Simulation summary

When a sheet of HfPt2Se3Te3 [Cm] (1 layer) is calculated with r2SCAN+D3(BJ), the ⟨d_NN⟩ is 2.615 Å, the distance between the outermost atomic planes is 3.406 Å, the a-axis length is 3.846 Å and the lattice parameter b is 19.25 Å. We ran r²SCAN on the (100) surface of ε1-Cu3Ge [Pmmn] (10.4 Å film) and found that its ⟨d_NN⟩ is 2.571 Å, its film thickness t from the outermost nuclear positions is 8.630 Å and its separation of the closest pair of atoms is 2.557 Å. We ran r²SCAN on the (100) surface of Pt2NiCu3 [C2/m] (7.8 Å film) and found that its ⟨d_NN⟩ is 2.519 Å, its film thickness t from the outermost nuclear positions is 6.385 Å and its separation of the closest pair of atoms is 2.497 Å. We ran GGA-PBEsol on the (110) surface of CuTeSe [P213] (8.9 Å film) and found that its ⟨d_NN⟩ is 2.481 Å, its film thickness t from the outermost nuclear positions is 8.817 Å and its separation of the closest pair of atoms is 2.358 Å. We ran r²SCAN on a (101)-oriented surface of Ruddlesden-Popper Fe₂Sr₃O₆ [I4/mmm, tetragonal] (11.2-Å-thick slab) (remark: not the ground state) and found that its ⟨d_NN⟩ is 2.078 Å, its film thickness t from the outermost nuclear positions is 11.02 Å and its separation of the closest pair of atoms is 1.838 Å. When the (11-20) surface of Bi2SbTe [R-3m] (11.5 Å film) is calculated with GGA-PBEsol, the ⟨d_NN⟩ is 3.022 Å, the film thickness t from the outermost nuclear positions is 9.279 Å and the separation of the closest pair of atoms is 2.939 Å. When a (100)-oriented surface of ordered GaP₀.₇₅Sb₀.₂₅ [I4̄2m, tetragonal] (14.0-Å-thick slab) is calculated with GGA-PBEsol, the ⟨d_NN⟩ is 2.380 Å, the film thickness t from the outermost nuclear positions is 11.70 Å and the separation of the closest pair of atoms is 2.319 Å. When a slab model of the (010) surface of MgTe (roughly 14 Å in thickness, outermost Te sites occupied by S) is calculated with GGA-PBEsol, the ⟨d_NN⟩ is 2.617 Å, the distance between the outermost atomic planes is 10.64 Å and the first-neighbor distance from a substitutional site to the film's host atoms is 2.419 Å.